{"formula": "low-density a-InGaZnO4 model with ρ = 5.24 g·cm⁻³", "case": "In atom (bonded to 5 O; 3.67 Å from the defect) at interstitial H (charge -1; as H on metal; nearest metals Ga at 1.6 Å, Ga at 1.8 Å, Ga at 2.6 Å, Zn at 2.7 Å and Zn at 3.4 Å)", "xc": "LAK on r²SCAN geometries", "remark": "such values missed their lab check, which had only other elements; a learned potential made the glass; usually not the lowest form at this charge", "¹¹⁵In nuclear quadrupole coupling constant (C_Q) [MHz]": -290}